First-principles data

[PBE0-D3(BJ)//ωB97X-D3(BJ)] gas-phase ion-pair formation e⁻ + SnF4(OMe2) → SnF3(OMe2)⁺ + F⁻ + e⁻ (remark: not checked against measurements): thermochemical threshold energy at 0 K = 9.10 eV
[transition-state theory on r²SCAN+rVV10] bare Mo(110), reaction MoOF4 → MoF4* + O* at a full inhibitor layer of butanethiol (bound by BuSH → C4H9S* + ½ H2; 5.9 per nm²), less one molecule per cell,, 1.54 nm² cell, gas at 10 Pa (remark: not checked against measurements; from a constrained structure, not a true saddle; the adsorbed precursor is ionized, so this holds only at about one per cell; the inhibitors move aside, over an unknown barrier; the rate leaves out the wait in a deeper state, so may be far too fast; the top may be a constrained point on the way into the layer; with estimated vibrations): log10 of the net rate per site in s⁻¹, ignoring competing reactions (250 °C) = 4.2, log10 of the net rate per site in s⁻¹, ignoring competing reactions (400 °C) = 4.2, log10 of the net rate per site in s⁻¹, ignoring competing reactions (550 °C) = 4.1
[r²SCAN+rVV10] silicon (100)-(2×1) with a single hydrogen on each dimer atom, etch step (*Si)SiH3 + *Si-H → *Si-*Si + SiH4(g), where the two that stay were already bonded before the step (SiH4 leaving, with a neighbour's H; once the site has reacted with 2 H2), surface unit cell of 1.18 nm² (remark: this method missed its lab check on desorption): reaction energy (to the separated products) = 1.80 eV
[LAK on r²SCAN geometries] low-density amorphous InGaZnO4 (5.24 g/cm³), Ga atom (bonded to 4 O; 2.79 Å from the defect) at an O vacancy holding one H (charge -1; as H on metal; the missing O was bonded to 2 In and 1 Zn; nearest metals In at 1.6 Å, In at 1.8 Å, Zn at 2.2 Å, Zn at 2.6 Å and In at 3.4 Å) (remark: such values missed their lab check; a learned potential made the glass; metals trap two of the electrons, and in HSE06 such forms are almost never as stable as charge +1): quadrupole coupling C_Q of ⁷¹Ga = 20.6 MHz
[rev-vdW-DF2] CH2CCCCH2_ads → CH2CC_ads + CH2C_ads on ScSi(010) (Sc/Si-term., c < a < b): C-C distance in the transition state (breaking bond) = 2.11 Å, magnitude of the transition state's imaginary frequency (rigid slab) = 292 cm-1, net Bader charge on the adsorbate in the transition state = -2.79 e, zero-point correction to the forward barrier = -0.08 eV
[HSE] 2H-MoS2 (space group #194), O–H complex (O(S)–H(i)), 2H polytype, at the measured lattice, charge +1, C3v symmetry, local vibrational mode: the 3rd highest of 3: harmonic wavenumber = 525 cm-1
[ωB97M-V/SMD//B3LYP-D4] F⁻-mediated splitting of Si(OH)3-OSiH3 (SiO2 model cluster) at its Si–O bond under aqueous conditions, 1 further explicit water, etchant at 1 mol/L, associative path (remark: this method missed its lab check; with so few waters the separated reactants lie too high, so the etchant seems too reactive): gas-phase electronic part of the Gibbs energy barrier at 25 °C = 15.0 kJ/mol, continuum solvation part of the Gibbs energy barrier at 25 °C = 25.6 kJ/mol, zero-point part of the Gibbs energy barrier at 25 °C = -3.4 kJ/mol, thermal enthalpy part of the Gibbs energy barrier at 25 °C = -2.5 kJ/mol, entropic (-TΔS) part of the Gibbs energy barrier at 25 °C = 5.1 kJ/mol
[DLPNO-CCSD(T)/CBS//B3LYP-D4 plus ωB97M-V/SMD solvation] HF attack on a Si(OSiH3)(OH)2-OSiH3 cluster representing SiO2 with Si–O bond rupture in aqueous medium, 1 further explicit water, etchant at 1 mol/L, associative path (remark: this method missed its lab check; in ωB97M-V/SMD it lies below a neighboring minimum, so is no barrier from that side): Gibbs energy of the third transition state relative to the separated reactants (Si-O breaks, 25 °C) = 41.1 kJ/mol
[r²SCAN+rVV10] silicon dangling bond back-bonded to three oxygen atoms near the interface of SiO2 with Si0.5Ge0.5(001) coherently strained to Si, 3.6 Å into the amorphous SiO2 from interface 2, total charge 0, reaction: Si• + HCl → Si-Cl + H (remark: one path at one site in one model; an end point may not be fully relaxed; not checked against measurements): energy of the initial state relative to the neutral dangling bond alone and HCl in the gas = -0.34 eV, energy of the transition state relative to the neutral dangling bond alone and HCl in the gas = 0.03 eV, energy of the final state relative to the neutral dangling bond alone and HCl in the gas = -0.72 eV, reaction energy from separated reactants to separated products = -0.61 eV
[LAK on r²SCAN geometries] amorphous InGaO_x (In/Ga = 3/1), In atom (with a share of the trapped electrons; neighbours O at 2.10, 2.24, 2.28, 2.31 and 2.35 Å; nearest metal Ga at 2.83 Å; 1.9 Å from the defect) at an O vacancy (charge 0; the missing O was bonded to 2 In and 2 Ga; nearest metals Ga at 1.8 Å, In at 1.9 Å, Ga at 2.2 Å, In at 2.7 Å and Ga at 3.3 Å) (remark: such values missed their lab check, which had only other elements; a learned potential made the glass; it may ionize in a larger cell): quadrupole coupling C_Q of ¹¹⁵In = 171 MHz, field-gradient asymmetry η = 0.54
[transition-state theory on r²SCAN+rVV10] α-cristobalite SiO2(101) with single silanols (one OH per surface Si) at 4.9 per nm², reaction O-Hf(C5H5)2Cl* + H2O → O-Hf(C5H5)2(OH)* + HCl (co-reactant's ligand exchange; following O-H* + HfCp2Cl2 → O-Hf(C5H5)2Cl* + HCl; the grafted Hf is bonded to one O of the surface), surface cell area 1.63 nm² (remark: this method missed its lab check on barriers; a higher saddle may lie on the way; the products lie above the transition state): log10 of the rate of crossing the barrier in s⁻¹ (from the gas at 1 Torr, per free site, 100 °C) = -2.3, log10 of the rate of crossing the barrier in s⁻¹ (from the gas at 1 Torr, per free site, 200 °C) = -1.5, log10 of the rate of crossing the barrier in s⁻¹ (from the gas at 1 Torr, per free site, 300 °C) = -0.9, log10 of the rate of crossing the barrier in s⁻¹ (from the gas at 1 Torr, per free site, 400 °C) = -0.5, log10 of the rate constant of crossing the barrier in s⁻¹ (from the adsorbed state, 100 °C) = 0.2, log10 of the rate constant of crossing the barrier in s⁻¹ (from the adsorbed state, 200 °C) = 2.8
[r²SCAN + transition-state theory with r²SCAN vibrations] Ni adatom on Si-terminated fluorite NiSi2(311), lowest-energy termination, no surface reconstruction (remark: this method missed its lab check on pure metals' adatoms; its lowest form is Ni on Si's site plus Si adatom; which defect holds an off-stoichiometry is unsure; a lower path may exist; a lower form of the defect may exist; this ideal face wouldn't be stable in equilibrium): log10 of the surface mass-transport diffusivity δD in cm³/s at 100 °C (along [0-11], stoichiometric crystal) = -33.5, log10 of the surface mass-transport diffusivity δD in cm³/s at 300 °C (along [0-11], stoichiometric crystal) = -25.2, log10 of the surface mass-transport diffusivity δD in cm³/s at 400 °C (along [0-11], stoichiometric crystal) = -22.9